DFT results

Formula	Method	Remark	Segregation energy from the Cu lattice interior, most stable bulk site as reference (negative = stable segregation) [eV]
diffusion of sulfur atoms along the Σ9 coincidence-site-lattice symmetric tilt boundary (221)[1-10] in fcc copper	r2SCAN	this method missed its lab check	-0.75